First-principles data

DFT-PBEsol gives tetragonal TlBa$_2$Sr$_2$V$_3$O$_{12}$ (I4$_1$/acd) (temperature: 300) a lattice thermal conductivity along c at 300 K by the Boltzmann equation in PBEsol of 0.82 W/(m K).
DFT-PBEsol predicts that orthorhombic Cs$_2$BiVO$_6$ (Pnma) (temperature: 300) has a lattice thermal conductivity along c at 300 K by the Boltzmann equation in PBEsol of 0.31 W/(m K).
DFT-PBEsol gives Tl2Ni2O7 (Fd-3m) (temperature: 300) a lattice thermal conductivity along c at 300 K by the Boltzmann equation in PBEsol of 5.48 W/(m K).
DFT-PBEsol predicts that rhombohedral ordered Sn$_{0.75}$Ge$_{0.25}$Te (R3m) (temperature: 300) has a lattice thermal conductivity along c at 300 K by the Boltzmann equation in PBEsol of 1.78 W/(m K).
DFT-PBEsol gives calcite-type AlBO$_3$ (R-3c) (temperature: 300) a lattice thermal conductivity along c at 300 K by the Boltzmann equation in PBEsol of 39.26 W/(m K).
DFT-PBEsol gives monoclinic Ca$_3$As$_2$O$_6$ (P2$_1$/c) (temperature: 300) a lattice thermal conductivity along c at 300 K by the Boltzmann equation in PBEsol of 1.25 W/(m K).
DFT-PBEsol gives ScAlO3 (C2/m) (temperature: 300, grain: 20) a lattice thermal conductivity along c at 300 K by the Boltzmann equation in PBEsol of 19.88 W/(m K).
DFT-PBEsol gives Cs2PbGe (I-42d) (temperature: 300) a lattice thermal conductivity along c at 300 K by the Boltzmann equation in PBEsol of 0.19 W/(m K).
DFT-PBEsol predicts that zinc-blende GeSi (F-43m) (temperature: 300) has a lattice thermal conductivity along c at 300 K by the Boltzmann equation in PBEsol of 113.89 W/(m K).
DFT-PBEsol gives Be2GeO4 (Pnma) (temperature: 300) a lattice thermal conductivity along c at 300 K by the Boltzmann equation in PBEsol of 32.01 W/(m K).
DFT-PBEsol gives tetragonal SiS2 (I-42d) (temperature: 300) a lattice thermal conductivity along c at 300 K by the Boltzmann equation in PBEsol of 11.80 W/(m K).
DFT-PBEsol gives tetragonal TiGe$_2$O$_6$ (P4$_2$/mnm) (temperature: 300, grain: 20) a lattice thermal conductivity along c at 300 K by the Boltzmann equation in PBEsol of 17.98 W/(m K).